1. (101)-oriented alpha-cristobalite SiO2 with 4.9 Q3 Si-OH surface sites per nm², band of the Si-O stretch of OH bonded to Si (mixed with the motion of the slab's own bonds; bend of OH bonded to Si; 5 modes per cell) at the reacting site before the step O-Ru(C5H5)* + HCOOH → O-Ru(O2CH)* + CpH (earlier: RuCp2 binds at O-H and loses Cp as CpH), cell area 1.6 nm²: GGA-PBEsol (remark: such values missed their lab check in r2SCAN+rVV10) harmonic freq. (intensity-weighted avg.) 902 cm^-1